Computed values

[transition-state theory on r2SCAN+rVV10] methylated a-SiO2 representing SiOCH, with surface densities of 2.8 nm⁻² for Si-CH3 and 1.4 nm⁻² for OH, reaction O-H* + SiMe3(OMe) → O-SiMe3* + MeOH (SiMe3(OMe) = methoxytrimethylsilane), 1.45 nm² periodic slab, gas held at 10 Pa (remark: this method missed its lab check on sticking probabilities; one patch of a glass that a learned potential made; the slab may have a lower form): log10 of the site-normalized net reaction rate in s⁻¹ at 150 °C, with competing channels neglected = -9.5, log10 of the site-normalized net reaction rate in s⁻¹ at 250 °C, with competing channels neglected = -8.2, log10 of the site-normalized net reaction rate in s⁻¹ at 350 °C, with competing channels neglected = -7.2, log10 of the site-normalized net reaction rate in s⁻¹ at 450 °C, with competing channels neglected = -6.5